DFT results

[r2SCAN+rVV10] free-standing (110) film of 12 cation layers cut from zinc blende (F-43m) AlN, Miller indices referred to a 4.4 × 4.4 × 4.4 Å cell, clean surface (remark: not checked against measurements): ⟨M–N⟩ bond length of 3-coordinated surface N atoms = 1.81 Å, average q_Bader of surface N bound to 3 cations = -2.34 e